Relaxed structures from a DFT study of Ni(CH2CHCH2)2 adsorbed on Ni-terminated δ-Ni2Si(100) (axes b < a < c) precovered with 8.6 SiCl per nm²

They can include metastable forms and reference structures, such as a clean host or a free molecule. Learned potentials proposed many of the starting structures, and made any amorphous part.

A slab (C6Cl9H10Ni49Si33, net moment 0.1 μB), relaxed in rev-vdW-DF2 with the first 32 atoms held:
107
Lattice="10.2355 0 0 -0.551 10.2207 0 0 0 27.5" pbc="T T F"
Ni 0.311 1.679 6
Ni 7.85 4.234 6
Ni 5.154 6.789 6
Ni 2.457 9.344 6
Ni 4.737 0.949 6.646
Ni 2.041 3.504 6.646
Ni 9.58 6.059 6.646
Ni 6.883 8.614 6.646
Si 9.008 0.055 6.872
Si 6.311 2.61 6.872
Si 3.615 5.165 6.872
Si 0.918 7.72 6.872
Si 2.542 1.332 7.232
Si -0.155 3.887 7.232
Si 7.384 6.443 7.232
Si 4.687 8.998 7.232
Ni 8.507 2.226 7.459
Ni 5.81 4.782 7.459
Ni 3.114 7.337 7.459
Ni 0.417 9.892 7.459
Ni 6.777 0.401 8.104
Ni 4.081 2.956 8.104
Ni 1.384 5.511 8.104
Ni 8.923 8.067 8.104
Ni 0.762 2.154 8.508
Ni 8.3 4.709 8.508
Ni 5.604 7.264 8.508
Ni 2.907 9.819 8.508
Ni 9.268 0.329 9.154
Ni 6.571 2.884 9.154
Ni 3.874 5.439 9.154
Ni 1.178 7.994 9.154
Si 4.987 1.212 9.332
Si 2.291 3.766 9.348
Si 9.836 6.33 9.395
Si 7.132 8.878 9.35
Si 8.79 2.499 9.69
Si 6.069 5.078 9.691
Si 3.379 7.608 9.748
Si 0.672 10.172 9.747
Ni 2.802 1.605 9.966
Ni 0.109 4.166 9.978
Ni 7.648 6.721 9.979
Ni 4.946 9.273 9.966
Ni 7.208 0.923 10.593
Ni 4.579 3.413 10.593
Ni 1.783 6.008 10.625
Ni 9.397 8.494 10.627
Ni 7.809 4.187 10.899
Ni 0.351 1.783 11.03
Ni 5.256 6.836 11.028
Ni 2.458 9.348 11.039
Ni 4.706 0.915 11.647
Si 9.073 0.154 11.671
Ni 2.107 3.558 11.697
Si 3.71 5.237 11.663
Ni 9.494 5.971 11.714
Ni 6.934 8.683 11.699
Si 6.291 2.586 11.914
Si 0.928 7.734 11.986
Si 2.492 1.305 12.262
Si -0.046 3.843 12.275
Si 7.334 6.551 12.278
Si 4.663 8.947 12.263
Ni 3.131 7.317 12.381
Ni 0.394 9.91 12.39
Ni 5.874 4.777 12.539
Ni 8.499 2.288 12.552
Ni 6.745 0.405 13.078
Ni 4.088 2.921 13.077
Si 7.971 4.362 13.229
Ni 1.282 5.681 13.23
Ni 9.095 7.977 13.235
Si 4.964 1.186 14.059
Si 2.298 3.878 14.07
Si 7.241 8.892 14.079
Si 3.175 6.382 14.398
Si 9.697 9.906 14.411
Si 8.375 1.147 14.492
Si 4.742 4.599 14.476
Si -0.205 6.535 14.681
Cl 8.461 4.877 15.285
Cl 1.423 2.971 15.716
Cl 6.384 7.985 15.732
Cl 4.182 0.364 15.772
Cl 3.135 7.171 16.311
Cl 0.273 9.908 16.319
Cl 7.92 1.688 16.45
Cl 5.333 4.21 16.43
Cl -0.002 6.746 16.756
H 3.382 2.427 17.796
H 4.641 9.059 18.128
H 1.987 8.707 18.317
H 5.626 2.276 18.82
C 3.458 2.241 18.872
H 1.355 1.736 19.028
C 4.593 9.151 19.218
Ni 3.723 0.355 19.385
C 4.745 2.091 19.436
C 2.159 8.835 19.39
C 2.309 1.781 19.555
H 5.558 9.209 19.723
C 3.458 8.704 19.933
H 1.29 8.655 20.024
H 4.897 2.192 20.517
H 2.24 1.859 20.646
H 3.557 8.54 21.013

A slab (C6Cl9H10Ni49Si33, net moment 0.1 μB), relaxed in rev-vdW-DF2 with the first 32 atoms held:
107
Lattice="10.2355 0 0 -0.551 10.2207 0 0 0 27.5" pbc="T T F"
Ni 0.311 1.679 6
Ni 7.85 4.234 6
Ni 5.154 6.789 6
Ni 2.457 9.344 6
Ni 4.737 0.949 6.646
Ni 2.041 3.504 6.646
Ni 9.58 6.059 6.646
Ni 6.883 8.614 6.646
Si 9.008 0.055 6.872
Si 6.311 2.61 6.872
Si 3.615 5.165 6.872
Si 0.918 7.72 6.872
Si 2.542 1.332 7.232
Si -0.155 3.887 7.232
Si 7.384 6.443 7.232
Si 4.687 8.998 7.232
Ni 8.507 2.226 7.459
Ni 5.81 4.782 7.459
Ni 3.114 7.337 7.459
Ni 0.417 9.892 7.459
Ni 6.777 0.401 8.104
Ni 4.081 2.956 8.104
Ni 1.384 5.511 8.104
Ni 8.923 8.067 8.104
Ni 0.762 2.154 8.508
Ni 8.3 4.709 8.508
Ni 5.604 7.264 8.508
Ni 2.907 9.819 8.508
Ni 9.268 0.329 9.154
Ni 6.571 2.884 9.154
Ni 3.874 5.439 9.154
Ni 1.178 7.994 9.154
Si 4.987 1.212 9.332
Si 2.291 3.766 9.349
Si 9.836 6.33 9.394
Si 7.132 8.878 9.35
Si 8.79 2.499 9.69
Si 6.069 5.078 9.691
Si 3.379 7.608 9.748
Si 0.672 10.172 9.748
Ni 2.802 1.606 9.967
Ni 0.109 4.166 9.978
Ni 7.649 6.721 9.978
Ni 4.946 9.273 9.967
Ni 7.208 0.923 10.594
Ni 4.58 3.413 10.593
Ni 1.783 6.008 10.625
Ni 9.397 8.495 10.627
Ni 7.81 4.187 10.899
Ni 0.351 1.783 11.03
Ni 5.257 6.836 11.027
Ni 2.458 9.349 11.039
Ni 4.707 0.915 11.649
Si 9.074 0.155 11.671
Ni 2.108 3.558 11.698
Si 3.711 5.237 11.663
Ni 9.495 5.971 11.714
Ni 6.934 8.684 11.699
Si 6.292 2.586 11.914
Si 0.929 7.734 11.985
Si 2.493 1.305 12.263
Si -0.045 3.843 12.276
Si 7.335 6.552 12.277
Si 4.664 8.947 12.263
Ni 3.131 7.317 12.379
Ni 0.395 9.91 12.389
Ni 5.876 4.778 12.538
Ni 8.5 2.289 12.552
Ni 6.746 0.406 13.079
Ni 4.09 2.923 13.077
Si 7.973 4.363 13.23
Ni 1.283 5.68 13.23
Ni 9.097 7.978 13.235
Si 4.966 1.188 14.06
Si 2.301 3.879 14.072
Si 7.243 8.892 14.079
Si 3.176 6.383 14.396
Si 9.699 9.906 14.411
Si 8.377 1.147 14.492
Si 4.744 4.602 14.475
Si -0.204 6.535 14.681
Cl 8.463 4.877 15.286
Cl 1.431 2.973 15.722
Cl 6.385 7.985 15.732
Cl 4.186 0.369 15.775
Cl 3.136 7.175 16.307
Cl 0.278 9.909 16.318
Cl 7.922 1.689 16.45
Cl 5.338 4.215 16.428
Cl 0 6.747 16.756
H 3.422 2.433 17.808
H 4.684 9.066 18.099
H 2.028 8.72 18.318
H 5.679 2.277 18.803
C 3.512 2.242 18.882
H 1.411 1.736 19.062
C 4.648 9.149 19.19
Ni 3.784 0.354 19.383
C 4.806 2.089 19.429
C 2.215 8.838 19.39
C 2.371 1.779 19.578
H 5.619 9.202 19.683
C 3.521 8.698 19.915
H 1.354 8.654 20.033
H 4.971 2.186 20.508
H 2.316 1.851 20.669
H 3.632 8.525 20.992

A slab (C6Cl9H10Ni49Si33, net moment 0.1 μB), relaxed in rev-vdW-DF2 with the first 32 atoms held:
107
Lattice="10.2355 0 0 -0.551 10.2207 0 0 0 27.5" pbc="T T F"
Ni 0.311 1.679 6
Ni 7.85 4.234 6
Ni 5.154 6.789 6
Ni 2.457 9.344 6
Ni 4.737 0.949 6.646
Ni 2.041 3.504 6.646
Ni 9.58 6.059 6.646
Ni 6.883 8.614 6.646
Si 9.008 0.055 6.872
Si 6.311 2.61 6.872
Si 3.615 5.165 6.872
Si 0.918 7.72 6.872
Si 2.542 1.332 7.232
Si -0.155 3.887 7.232
Si 7.384 6.443 7.232
Si 4.687 8.998 7.232
Ni 8.507 2.226 7.459
Ni 5.81 4.782 7.459
Ni 3.114 7.337 7.459
Ni 0.417 9.892 7.459
Ni 6.777 0.401 8.104
Ni 4.081 2.956 8.104
Ni 1.384 5.511 8.104
Ni 8.923 8.067 8.104
Ni 0.762 2.154 8.508
Ni 8.3 4.709 8.508
Ni 5.604 7.264 8.508
Ni 2.907 9.819 8.508
Ni 9.268 0.329 9.154
Ni 6.571 2.884 9.154
Ni 3.874 5.439 9.154
Ni 1.178 7.994 9.154
Si 4.987 1.212 9.332
Si 7.132 8.878 9.348
Si 2.291 3.766 9.35
Si 9.836 6.329 9.395
Si 8.789 2.501 9.691
Si 6.068 5.079 9.69
Si 3.379 7.606 9.747
Si 0.673 10.171 9.748
Ni 2.803 1.605 9.967
Ni 0.109 4.166 9.979
Ni 7.648 6.721 9.977
Ni 4.946 9.273 9.966
Ni 7.206 0.924 10.593
Ni 4.579 3.415 10.594
Ni 1.786 6.008 10.627
Ni 9.398 8.492 10.625
Ni 7.805 4.19 10.899
Ni 0.352 1.784 11.028
Ni 5.255 6.833 11.03
Ni 2.461 9.345 11.039
Ni 4.705 0.915 11.648
Si 9.074 0.154 11.663
Ni 2.107 3.558 11.7
Si 3.71 5.235 11.671
Ni 9.496 5.969 11.714
Ni 6.933 8.683 11.697
Si 6.288 2.587 11.914
Si 0.931 7.731 11.986
Si 2.492 1.305 12.263
Si -0.044 3.843 12.278
Si 7.334 6.548 12.275
Si 4.662 8.946 12.262
Ni 3.132 7.314 12.39
Ni 0.396 9.908 12.38
Ni 8.498 2.289 12.54
Ni 5.872 4.777 12.552
Ni 6.742 0.406 13.077
Ni 4.087 2.923 13.078
Si 7.971 4.361 13.23
Ni 1.285 5.678 13.235
Ni 9.098 7.974 13.23
Si 4.963 1.188 14.06
Si 2.299 3.877 14.08
Si 7.243 8.89 14.068
Si 3.178 6.383 14.411
Si 9.696 9.902 14.398
Si 8.381 1.148 14.477
Si 4.739 4.592 14.493
Si -0.205 6.534 14.681
Cl 8.46 4.878 15.286
Cl 1.441 2.972 15.734
Cl 6.382 7.962 15.711
Cl 4.19 0.363 15.776
Cl 3.135 7.194 16.319
Cl 0.254 9.907 16.309
Cl 7.958 1.715 16.431
Cl 5.303 4.165 16.451
Cl -0.007 6.751 16.756
H 5.755 9.849 17.803
H 2.655 1.299 18.148
H 1.845 8.853 18.308
H 6.077 1.848 18.863
C 5.564 9.9 18.881
H 5.133 7.778 19.002
C 2.746 1.242 19.238
C 1.966 9.018 19.383
Ni 3.669 10.092 19.392
C 5.92 0.951 19.465
C 5.144 8.725 19.544
H 2.769 2.203 19.752
C 2.339 0.085 19.94
H 1.816 8.136 20.007
H 6.013 1.089 20.548
H 5.223 8.641 20.634
H 2.17 0.166 21.02

A slab (C6Cl9H10Ni49Si33, net moment 0.1 μB), relaxed in rev-vdW-DF2 with the first 32 atoms held:
107
Lattice="10.2355 0 0 -0.551 10.2207 0 0 0 27.5" pbc="T T F"
Ni 0.311 1.679 6
Ni 7.85 4.234 6
Ni 5.154 6.789 6
Ni 2.457 9.344 6
Ni 4.737 0.949 6.646
Ni 2.041 3.504 6.646
Ni 9.58 6.059 6.646
Ni 6.883 8.614 6.646
Si 9.008 0.055 6.872
Si 6.311 2.61 6.872
Si 3.615 5.165 6.872
Si 0.918 7.72 6.872
Si 2.542 1.332 7.232
Si -0.155 3.887 7.232
Si 7.384 6.443 7.232
Si 4.687 8.998 7.232
Ni 8.507 2.226 7.459
Ni 5.81 4.782 7.459
Ni 3.114 7.337 7.459
Ni 0.417 9.892 7.459
Ni 6.777 0.401 8.104
Ni 4.081 2.956 8.104
Ni 1.384 5.511 8.104
Ni 8.923 8.067 8.104
Ni 0.762 2.154 8.508
Ni 8.3 4.709 8.508
Ni 5.604 7.264 8.508
Ni 2.907 9.819 8.508
Ni 9.268 0.329 9.154
Ni 6.571 2.884 9.154
Ni 3.874 5.439 9.154
Ni 1.178 7.994 9.154
Si 4.987 1.212 9.334
Si 2.291 3.766 9.348
Si 9.836 6.33 9.396
Si 7.132 8.878 9.351
Si 8.789 2.5 9.69
Si 6.068 5.078 9.689
Si 3.378 7.607 9.747
Si 0.673 10.171 9.747
Ni 2.802 1.605 9.967
Ni 0.108 4.166 9.977
Ni 7.648 6.721 9.978
Ni 4.946 9.272 9.969
Ni 7.208 0.923 10.594
Ni 4.579 3.415 10.593
Ni 1.783 6.009 10.623
Ni 9.398 8.492 10.623
Ni 7.806 4.189 10.9
Ni 0.347 1.779 11.028
Ni 5.252 6.831 11.029
Ni 2.458 9.345 11.04
Ni 4.705 0.913 11.648
Si 9.072 0.147 11.671
Ni 2.106 3.553 11.694
Si 3.705 5.235 11.668
Ni 9.493 5.97 11.719
Ni 6.928 8.682 11.698
Si 6.288 2.586 11.914
Si 0.927 7.731 11.987
Si 2.491 1.303 12.262
Si -0.048 3.839 12.272
Si 7.328 6.547 12.276
Si 4.66 8.944 12.265
Ni 3.129 7.316 12.39
Ni 0.395 9.908 12.39
Ni 8.497 2.283 12.545
Ni 5.868 4.776 12.549
Ni 6.737 0.405 13.081
Ni 4.09 2.917 13.075
Si 7.963 4.352 13.229
Ni 1.295 5.666 13.216
Ni 9.075 7.992 13.215
Si 4.961 1.187 14.07
Si 2.302 3.869 14.069
Si 7.232 8.897 14.086
Si 3.175 6.38 14.41
Si 9.693 9.91 14.409
Si 8.373 1.15 14.489
Si 4.736 4.592 14.488
Si -0.21 6.539 14.628
Cl 8.469 4.868 15.279
Cl 1.432 2.95 15.708
Cl 6.39 7.983 15.743
Cl 4.198 0.381 15.793
Cl 3.12 7.18 16.323
Cl 0.269 9.908 16.316
Cl 7.922 1.709 16.442
Cl 5.302 4.172 16.443
Cl -0.016 6.774 16.711
H 7.665 5.767 17.994
H 1.489 4.72 18.084
H 9.992 2.963 18.262
C 7.634 5.368 19.012
C 0.03 3.537 19.148
C 1.065 4.496 19.069
H 7.015 4.48 19.149
H 9.005 7.792 19.093
Ni 9.601 5.412 19.505
H 1.961 6.258 19.958
C 8.876 7.231 20.024
H 10.011 3.071 20.107
C 1.285 5.417 20.119
C 7.905 6.207 20.116
H 9.195 7.748 20.93
H 7.587 5.877 21.112
H 1.15 5.115 21.163

A slab (C6Cl9H10Ni49Si33, net moment 0.1 μB), relaxed in rev-vdW-DF2 with the first 32 atoms held:
107
Lattice="10.2355 0 0 -0.551 10.2207 0 0 0 27.5" pbc="T T F"
Ni 0.311 1.679 6
Ni 7.85 4.234 6
Ni 5.154 6.789 6
Ni 2.457 9.344 6
Ni 4.737 0.949 6.646
Ni 2.041 3.504 6.646
Ni 9.58 6.059 6.646
Ni 6.883 8.614 6.646
Si 9.008 0.055 6.872
Si 6.311 2.61 6.872
Si 3.615 5.165 6.872
Si 0.918 7.72 6.872
Si 2.542 1.332 7.232
Si -0.155 3.887 7.232
Si 7.384 6.443 7.232
Si 4.687 8.998 7.232
Ni 8.507 2.226 7.459
Ni 5.81 4.782 7.459
Ni 3.114 7.337 7.459
Ni 0.417 9.892 7.459
Ni 6.777 0.401 8.104
Ni 4.081 2.956 8.104
Ni 1.384 5.511 8.104
Ni 8.923 8.067 8.104
Ni 0.762 2.154 8.508
Ni 8.3 4.709 8.508
Ni 5.604 7.264 8.508
Ni 2.907 9.819 8.508
Ni 9.268 0.329 9.154
Ni 6.571 2.884 9.154
Ni 3.874 5.439 9.154
Ni 1.178 7.994 9.154
Si 4.987 1.212 9.334
Si 2.291 3.767 9.349
Si 9.836 6.33 9.396
Si 7.132 8.878 9.35
Si 8.789 2.5 9.69
Si 6.068 5.078 9.689
Si 3.378 7.607 9.747
Si 0.673 10.171 9.747
Ni 2.802 1.606 9.968
Ni 0.108 4.167 9.977
Ni 7.648 6.721 9.978
Ni 4.946 9.272 9.969
Ni 7.208 0.923 10.594
Ni 4.578 3.415 10.593
Ni 1.783 6.01 10.623
Ni 9.398 8.492 10.622
Ni 7.806 4.189 10.901
Ni 0.347 1.78 11.027
Ni 5.252 6.831 11.028
Ni 2.458 9.345 11.04
Ni 4.705 0.914 11.649
Si 9.072 0.147 11.671
Ni 2.105 3.553 11.695
Si 3.704 5.235 11.669
Ni 9.493 5.971 11.72
Ni 6.927 8.682 11.698
Si 6.288 2.586 11.913
Si 0.927 7.731 11.987
Si 2.491 1.303 12.263
Si -0.048 3.839 12.272
Si 7.328 6.547 12.275
Si 4.659 8.945 12.265
Ni 3.129 7.316 12.391
Ni 0.395 9.908 12.389
Ni 8.497 2.284 12.546
Ni 5.868 4.776 12.549
Ni 6.737 0.406 13.08
Ni 4.089 2.917 13.077
Si 7.962 4.352 13.23
Ni 1.298 5.664 13.214
Ni 9.072 7.996 13.21
Si 4.961 1.186 14.071
Si 2.304 3.871 14.074
Si 7.232 8.899 14.086
Si 3.177 6.38 14.411
Si 9.692 9.913 14.407
Si 8.372 1.152 14.489
Si 4.738 4.592 14.489
Si -0.21 6.542 14.618
Cl 8.47 4.872 15.279
Cl 1.436 2.965 15.724
Cl 6.389 7.987 15.745
Cl 4.199 0.379 15.793
Cl 3.123 7.177 16.325
Cl 0.271 9.917 16.313
Cl 7.923 1.709 16.442
Cl 5.308 4.171 16.442
Cl -0.015 6.787 16.699
H 7.623 5.947 17.958
H 1.442 4.776 18.126
H 9.885 3.084 18.317
C 7.582 5.576 18.987
H 9.018 7.965 19.007
C 0.991 4.596 19.107
H 6.939 4.71 19.148
C -0.076 3.674 19.193
Ni 9.549 5.578 19.485
H 1.927 6.354 19.962
C 8.872 7.432 19.952
C 1.222 5.541 20.134
C 7.875 6.437 20.069
H 9.871 3.242 20.159
H 9.204 7.963 20.844
H 7.549 6.139 21.073
H 1.056 5.276 21.184
